We ran DFT (PBE) on Ta5AlGe2 (I4/mcm, no. 140) and found that its net magnetization is 0.00 μ_B/atom. When erbium nickelate (P21/c, no. 14) is calculated with r2SCAN+U (remark: 4f moments left out), the net magnetization is 0.20 μ_B/atom.